Calculated properties

| Crystal | Symmetry | Case | Theory | Remark | Result |
|---|---|---|---|---|---|
| rock-salt CdSe | - | - | HSE06 | - | average DOS within approximately ±0.4 eV of the Fermi level 0.122 states/eV per atom |
| IrCoGa2 | P4/mmm | - | PBEsol | - | magnetic moment 0.06 μB/atom |
| Rb5KAsBi | P3m1 | - | MACE-MPA-0 (machine-learned potential) | - | formation energy per atom -0.29 eV per atom |
| Ba2CuGe2O7 | P-421m | N substituting for O (next to 2 Ge), 1 in 28 | HSE06 | - | calculated HOMO-LUMO gap 1.714 eV; total magnetic moment per cell 5 μ_B; largest local spin magnetic moment μ_spin 0.778 μ_B |
| HfZrSe3Te | Pm | neutral Va_Te (next to 2 Hf and 1 Zr), calculated in a cell of 24 atoms | N12-SX | doubtful: the moment doesn't fit the electron count, so bands are partly filled on this k-mesh | calculated max. energy gap near EF 0.234 eV; calculated HOMO-LUMO gap 0.000 eV; total magnetic moment per cell 1.498 μ_B; largest local spin magnetic moment μ_spin 0.217 μ_B |
| β-Sr2GeN2 (1 1 0) surface | - | 9.7 Å thick | r2SCAN | - | nearest-neighbor distance averaged over all atoms 2.123 Å; slab thickness between the outermost nuclei 9.073 Å; shortest interatomic distance 1.823 Å |
| MgCd4Se5 | Cm | - | PET-OMat-S+D3(BJ) (machine-learned potential) | - | compression modulus 50 GPa |
| Nb2V5Mo5 | C2/m | neutral antisite vanadium on the niobium sublattice, 36-atom cell, chemical potentials of the pure elements | r2SCAN+SOC | doubtful: it includes the strain energy of another functional's geometry | defect formation enthalpy ΔHf -0.09 eV |
| TaCrN (10-10) surface | P31m | 13.1 Å thick | r2SCAN+rVV10 | - | calculated electronic band gap 0.00 eV |
| TiTa4Nb5 (1 1 0) surface | P4/mmm | 9.3 Å thick | r2SCAN+SOC | - | E_vac − EF 4.72 eV |
| CsRb3Gd4Se8 | R-3m | - | HSE06 | doubtful: it includes the strain energy of another functional's geometry | alloy formation enthalpy from the R-3m parent compounds RbGdSe2 and CsGdSe2 3.808 meV atom⁻¹ |
| Rb2MnHgCl6 (1 0 0) surface | Fm-3m | 10.8 Å thick | PBEsol+DMFT | not the ground state | calculated electronic band gap 1.89 eV |
| alpha-NiMoO4 | C2/m | Mg substituting for Mo (site 1 of 2), 1 in 4 | HSE06 | - | calculated HOMO-LUMO gap 0.794 eV; total magnetic moment per cell 6 μ_B; largest local spin magnetic moment μ_spin 1.697 μ_B |
| BaZrO3 | Imma | Ta_Zr, on 1 of 8 sublattice sites | PBEsol | doubtful: the cell's symmetry or starting geometry may have kept it from a lower structure | cell length a 5.891 Å; b-axis lattice constant 8.342 Å; c-axis length 5.891 Å |
| ZnInAl10 | C2/m | - | MACE-MPA-0 (machine-learned potential) | - | G_Hill 20.75 GPa; Young's modulus (Voigt–Reuss–Hill average) 57.05 GPa; largest normal-mode wavenumber at the simulation cell's Brillouin-zone center 259.9 cm^-1; alloy formation enthalpy from the Cmmm parent compounds ZnAl5 and InAl5 9.857 meV atom⁻¹; Poisson's ratio (Voigt–Reuss–Hill average) 0.375; longitudinal acoustic velocity (polycrystalline average) 5.346 km/s |
| Sr2CaAg2 | P4/mbm | neutral Ag_Ca, calculated in a cell of 30 atoms | BEEF-vdW | - | average DOS within approximately ±0.4 eV of the Fermi level 0.660 states/eV per atom |
| SrGe2 | R-3m | (11-20) surface, 4.1 Å film | r2SCAN | - | E_vac − EF 3.21 eV |
| Ba2SrZn | - | slab model of the (110) surface, thickness ~8 Å, La replacing the outermost Ba atoms | vdW-DF2 | - | E_vac − EF 3.12 eV |
| Pd4As | P-421c | (001) surface, 5.7 Å film | r2SCAN | - | γ_surf 1.51 J/m² |
| AsP5 | Cm | 2D form, 3 ML | r2SCAN+D3(BJ) | - | conduction-band effective mass 0.19 mₑ |
| Ti3TaIn2 | P4/mmm | - | HSE06 | - | average DOS within approximately ±0.4 eV of the Fermi level 0.505 states/eV per atom |
| PtAl4Si | R-3m | neutral Va_Pt, calculated in a cell of 24 atoms | LDA | - | average DOS within approximately ±0.4 eV of the Fermi level 0.323 states/eV per atom |
| MgYCu | P-62m | Lu_Y, 16.7% Lu substitution | r2SCAN | - | cell length a 7.443 Å; c-axis length 3.955 Å; ⟨dNN⟩ (dopant site, 11-fold coordination) 3.141 Å; relative change in volume per atom -1.013 % |
| Sn5HgSe6 (0 1 0) surface | C2/m | 12.5 Å thick | r2SCAN | doubtful: it includes the strain energy of another functional's geometry | γ_surf 0.20 J/m² |